Calculated properties

HSE06 on r²SCAN+rVV10 geometries gives Mg-substituted, O-deficient nonpolar orthorhombic HfO2 (Pbcn), with Mg on 3.12% of the cation sites, compensating vacancies on 1.56% and uncompensated vacancies on 1.56% of the O sites (no applied stress, one SQS realization with cell contents Hf31MgO62) (remark: not checked against measurements) an energy relative to the polar orthorhombic Pca2_1 phase of 23.6 meV per formula unit.